| Compound | Space group | Case | Method | Remark | Result | experiment |
|---|---|---|---|---|---|---|
| TlBiAs₂O₈ | I4̄, no. 82 | - | r²SCAN | - | magnetization M 0.00 Bohr magnetons per atom | - |
| CsRb2BN2 | P63/mmc | (11-20) surface | r2SCAN+rVV10 | - | surface energy 0.40 J/m² | - |
| GaSb, doped with 10^20.37 cm⁻³ Zn, grown at 700 °C with anion share 1 and 10^−1 bar of hydrogen, annealed at 400 °C | - | - | Our DFT code (r2SCAN) | - | log₁₀ of the valence-band hole concentration in cm⁻³ 20.37; thermal ionisation energy of the acceptor 0.0106 eV; log₁₀ of the solubility C_sol in cm⁻³ 20.84; solute supersaturation Δμ -0.375 eV | - |
| Ba-Sr-Pd-Ag compound BaSrPdAg | F4̄3m, no. 216 | (1 1 0)-oriented surface | r2SCAN+rVV10 | - | surface energy 0.61 J/m² | - |
| Sc-Pd compound Sc₃Pd | Pnma, no. 62 | - | r²SCAN | - | decomposition energy (negative if stable) 35 meV atom⁻¹; DOS at E_F 1.18 per eV per atom | - |
| Ac-Ru-In compound Ac₂RuIn | Pmmn, no. 59 | - | r²SCAN | - | cell volume per atom 31.2 Å3/atom | - |
| Y₂O₆S | I4̄2m, no. 121 | - | r²SCAN | - | hole self-trapping energy 0.66 eV; position of the hole polaron level relative to the valence band edge 2.06 eV | - |
| GaP, doped with 10^17.1 cm⁻³ Be, grown at 750 °C with anion share 0.4 | - | - | Our DFT code (r2SCAN) | an upper limit | log10 of the compensating charge concentration in cm⁻³ 12 | - |
| Hf-Tc-Pd compound Hf₂TcPd | Fm3̄m, no. 225 | - | r2SCAN+rVV10 | - | formation enthalpy -0.63 eV/atom | - |
| SrGeTeO₆ | P312, no. 149 | interstitial H atom | the study of a defect (r2SCAN, against HSE06's band edges) | - | defect formation energy at mid-gap under the most favorable growth conditions 0.22 eV; H⁺ interstitial formation energy at the top of the valence band (chemical potential from H₂ gas) -2.41 eV | - |
| BaMo3P3 | P63/m | (11-20) surface | PBE | - | surface energy 0.32 J/m² | - |
| magnesium aluminum sulfide MgAl₂S₄ | P2₁/m, no. 11 | - | r²SCAN | - | mass per unit volume 2.33 g cm⁻³; cohesion energy 4.30 eV/atom | - |
| three-coordinated O vacancy next to Sn and Sr dopants in HfO₂ (Δμ(O) = −3 eV) | - | - | HSE06 | Fermi level 2 eV below the conduction edge | formation energy (E_form) 2.11 eV | - |
| Ca-Sm-Ru compound Ca₂SmRu₂ | C2/m, no. 12 | - | r²SCAN | - | cell volume per atom 26.2 Å3/atom | - |
| Ca in a 20 nm thick Ga₁₇In₁₉N₃₆ layer | - | - | HSE06 multiphonon and radiative capture coefficients in Shockley-Read-Hall statistics | - | log₁₀ of the SRH-limited carrier lifetime -7.18 s | - |
| westerveldite (FeAs) | - | - | r²SCAN | - | magnetization M 0.00 Bohr magnetons per atom | - |
| sulvanite (VCu₃S₄) | - | - | r2SCAN+rVV10 | - | mass per unit volume 4.04 g cm⁻³; decomposition energy (negative if stable) -98 meV atom⁻¹; cohesion energy 4.40 eV/atom | density = 3.86 g/cm³ (sulvanite) |
| TbThAl4 | P6/mmm | interstitial H | r²SCAN | 4f moments left out | H binding energy (one added atom) 0.28 eV; relaxation volume of one H interstitial -1.2 Å³; Δμ_tot of the cell upon incorporation of a single H atom 0.00 μ_B | - |
| LiSi8BO18 | P1 | - | r²SCAN | - | mass per unit volume 1.66 g cm⁻³; decomposition energy (negative if stable) 62 meV atom⁻¹; cohesion energy 6.33 eV/atom | - |
| RaBaPt2P2 | P-3m1 | (10-12) surface | r²SCAN | - | WF 2.99 eV | - |
| MgGa3 | Pm-3m | - | r²SCAN | - | formation enthalpy -0.04 eV/atom | - |
| Rh-terminated Rh/Ru bilayer supported on Ir(111) at T = 50 °C | - | - | VASP (RPBE) | - | centre of gravity of the d band -1.87 eV; lowest exchange energy E_ex with the second layer 0.42 eV; ΔE_ads(CO) -1.40 eV; stretching frequency ν(M–CO) at the on-top site 464 cm^-1 | - |
| (1 1 0) K₂SiP₂ surface | Ibam, no. 72 | - | r2SCAN+rVV10 | - | surface energy 0.35 J/m² | - |
| K-Ni-In compound KNiIn₄ | Cmcm, no. 63 | (1 1 0)-oriented surface, spin-unpolarized | r²SCAN | - | WF 3.24 eV | - |
| Si: the Si(001) surface with 1 Al and 3 N added, structure ada4a7 | - | - | Our DFT code (PBEsol) | - | E − E_initial 0.65 eV | - |
| Pd-Pt-Be compound PdPtBe₂ | Fm3̄m, no. 225 | - | PBE | - | cell volume per atom 11.4 Å3/atom | - |
| Th-Ag compound ThAg₂ | P6/mmm, no. 191 | - | PBE | - | mass per unit volume 10.67 g cm⁻³; cohesion energy 3.96 eV/atom; DOS at E_F 0.53 per eV per atom | - |
| lead lanthanum fluoride PbLa₂F₂ | P3̄m1, no. 164 | (011̄1)-oriented surface | r²SCAN | - | WF 3.06 eV | - |
| Be-Al compound Be₂Al | Fd3̄m, no. 227 | - | r²SCAN | - | magnetization M 0.00 Bohr magnetons per atom | - |
| BeSr₂Ge₂O₇ | P4̄2₁m, no. 113 | - | r²SCAN | - | mass per unit volume 4.56 g cm⁻³; decomposition energy (negative if stable) -8 meV atom⁻¹; cohesion energy 5.53 eV/atom | - |
| HO–Si(μ-S)Si(O)(O)–SH dimer subjected to +0.5% strain | - | - | VASP (PBE, half hole) | - | oxygen 1s binding-energy shift ΔE_B -0.35 eV; Si 2p CLS (right atom) 3.17 eV | - |
| sodium lithium molybdenum oxide NaLiMoO₄ | Pnma, no. 62 | - | r²SCAN | - | energy gain on self-trapping of an excess electron 1.21 eV; electron polaron level below the CBM 2.69 eV; Mo-centered electron polaron level depth 2.69 eV | - |